Q: What does ωB97M-V//ωB97X-D3(BJ) give for the gas-phase dissociation 2-C5F8⁺ → CF3CCCF2CF2 + F⁺ (parent molecule: octafluoro-2-pentyne) (remark: not checked against measurements)?
A: The reaction energy for dissociation at 0 K is 11.11 eV.

Q: What does ωB97M-V//ωB97X-D3(BJ) give for the gas-phase dissociation TaCl2(OMe)⁻ → TaCl(OMe) + Cl⁻ (remark: not checked against measurements; a ground state's spin is unsure; spin-contaminated)?
A: The reaction energy for dissociation at 0 K is 1.87 eV.

Task: estimate the ωB97M-V//ωB97X-D3(BJ) result for SnFBr₃⁺ → SnFBr₂⁺ + Br (gas phase) (remark: not checked against measurements).
Answer: reaction energy for dissociation at 0 K 0.97 eV

Task: estimate the ωB97M-V//ωB97X-D3(BJ) result for loss of Cl⁺ from gas-phase HfCl(NH₂)⁺ leaving neutral Hf(NH₂) (remark: not checked against measurements).
Answer: reaction energy for dissociation at 0 K 11.21 eV

Task: estimate the ωB97M-V//ωB97X-D3(BJ) result for the gas-phase dissociation Ru(CO)4(CNMe)⁺ → Ru(CO)4⁺ + CNMe (CNMe: methyl isocyanide) (remark: not checked against measurements; far from the other functionals).
Answer: reaction energy for dissociation at 0 K 2.06 eV

Q: What does ωB97M-V//ωB97X-D3(BJ) give for the gas-phase dissociation SeOF⁺ → SeO + F⁺ (remark: not checked against measurements)?
A: The reaction energy for dissociation at 0 K is 10.96 eV.

Q: What does ωB97M-V//ωB97X-D3(BJ) give for anion dissociation (SnH₂Cl⁻ → SnHCl⁻ + H, gas phase) (remark: not checked against measurements)?
A: The reaction energy for dissociation at 0 K is 2.74 eV.

Q: What does ωB97M-V//ωB97X-D3(BJ) give for the gas-phase dissociation Zr(NHMe)(OMe)3⁻ → Zr(OMe)3⁻ + NHMe (remark: not checked against measurements; the ion is at best metastable)?
A: The reaction energy for dissociation at 0 K is 3.13 eV.